First-principles data

* TiVO4 (110) surface in C2/m, No. 12, O termination above O and V: r²SCAN+U outer atoms move out from slab middle (O) 0.02 Å
* ZnMnCrS4 (011) surface in Imma, No. 74, half a plane of Cr termination above Zn: r²SCAN work function 4.54 eV
* bixbyite In2O3, diffusion of interstitial Mo, charge state +6: RPA+ on HSE06's orbitals (remark: r2SCAN's barrier changed by -0.56 eV from the smaller supercell to the larger, so it may not be converged in the cell's size; In r2SCAN another form that isn't compact lies up to 0.7 eV below the one that the barrier counts from; The lowest form's or the saddle's largest moves, in the smaller cell and then in HSE06, add up to over 0.8 Å, so HSE06's value is less sure; r2SCAN's value in the smaller cell, where this and the later corrections are taken, differs from the larger cell's by 0.56 eV; this method missed its lab check) migration barrier (in all three dimensions) 2.30 eV
* Tb3Cu3Sb4 (211) surface in I-43d, No. 220, Cu termination above Sb, from the bulk band edges: HSE06 (remark: 4f levels left out) electron affinity 4.65 eV
* YbMo2Al4 (100) surface in I4/mmm, No. 139, 2 Al termination above YbMo2: r²SCAN tensile surface stress averaged over directions 3.3 N/m
* tetragonal PdS (121) surface, S termination above S and Pd: r²SCAN tensile surface stress averaged over directions 0.7 N/m
* MgCdGe2As4 in I-4, V on Mg's site: r²SCAN+rVV10 with HSE06 band edges (remark: further charges may be stable) emission width at 300 K (hole capture at charge 0) 0.24 eV
* ordered Ba0.5Sr0.5Cu in P-3m1, No. 164: r²SCAN+rVV10 layer strain when freed -0.4 %, layer spacing in the crystal 8.01 Å, shortest contact between layers 4.48 Å